DFT-r2SCAN run on Mg7Mn intermetallic [P-6m2, #187] finished: K0 = 42 GPa
r²SCAN+rVV10 run on SiP4H8 [P2_1/c, #14] finished: K0 = 7 GPa
DFT-r2SCAN run on SrMg2 intermetallic [Fd-3m, #227] finished: K0 = 27 GPa
DFT-r2SCAN run on Zr2PdZn6 intermetallic [P-3m1, #164] finished: K0 = 118 GPa
DFT-r2SCAN run on Ti4ZnN2S [P-6m2, #187] finished: K0 = 165 GPa
r²SCAN+rVV10 run on AgNbS3 [P-1] finished: K0 = 45 GPa
DFT-r2SCAN run on FeRh4Pt intermetallic [P4/mmm, #123] finished: K0 = 253 GPa
DFT-r2SCAN run on HfIn intermetallic [P4/mmm, #123] finished: K0 = 107 GPa
DFT-r2SCAN run on francium potassium scandium fluoride (Fr2KScF6) [Fm-3m, #225] finished: K0 = 37 GPa
DFT-r2SCAN run on SrHfRh2 intermetallic [P4/mmm, #123] finished: K0 = 104 GPa
DFT-r2SCAN run on Sc6InGa5 intermetallic [Immm, #71] finished: K0 = 81 GPa
DFT-r2SCAN run on Mn3GeC [Pm-3m, #221] finished: K0 = 99 GPa